Formula & Case & Theory & Remark & Difference in gas-referenced transition-state energy between the covered and clean surfaces (covered − clean) [eV] \\
\hline
reaction Ru(EtCp)2* → Ru(EtCp)* + (EtCp)* on Ru(0001) precovered with 3.8 CO per nm² & 1.59 nm² cell & optB88-vdW//rev-vdW-DF2 & the same calculation in rev-vdW-DF2 missed its lab check on clean surfaces' barriers; the clean surface's value is doubtful; the saddle is mainly another motion than the bond's breaking & -0.74 \\